Computed values

A free-standing [100] nanowire (d = 0.56 nm) of AlTi (P4/mmm) (4-atom-cell indexing, 6-atom axial period of stoichiometry Al3Ti3) was studied in r²SCAN (remark: magnetic here, unlike the bulk, perhaps spuriously), where its average bond length change upon relaxation from the ideal cut equals -3.8 % and its maximum transverse internuclear separation d_max in the wire equals 4.3 Å.